Calculated properties

- reaction Mo(CH2CHCH2)Cp(CO)2* → Mo(CH2CHCH)Cp(CO)2* + H* on Mo(110) precovered with 11.4 H per nm², in-plane cell area 1.75 nm²: harmonic transition-state theory on optB88-vdW//rev-vdW-DF2 (remark: the same calculation in rev-vdW-DF2 missed its lab check on clean surfaces' barriers; may be too fast, as any rise to the separated fragments isn't counted) log10 of the reactive sticking coefficient at 300 °C, neglecting site blocking by the layer 0.0
- elementary step HCOOH* → COOH* + H* over Ru(0001) in the presence of 1.3 adsorbed PhEt molecules per nm², 1.59 nm² cell, PhEt: ethylbenzene: harmonic transition-state theory on rev-vdW-DF2 (remark: this method missed its lab check on clean surfaces' barriers; any barrier to entering the layer is left out) log10 of the reactive sticking coefficient at 300 °C, neglecting site blocking by the layer -0.1
- decomposition of surface-bound CH3CHCH2 to surface-bound CH2CHCH2 and H on Rh(111) with 9.9 coadsorbed CO per nm², in-plane cell area 1.01 nm²: harmonic transition-state theory on r2SCAN+rVV10//rev-vdW-DF2 (remark: the same calculation in rev-vdW-DF2 missed its lab check on clean surfaces' barriers; any barrier to entering the layer is left out; the slab's lower magnetic state isn't used) log10 of the reactive sticking coefficient at 300 °C, neglecting site blocking by the layer -1.1